Computed values

1. SrMg2Au4Zn in R-3m: r2SCAN meta-GGA wavelength of the reflectance dip 530 nm, reflectivity at the dip 64 %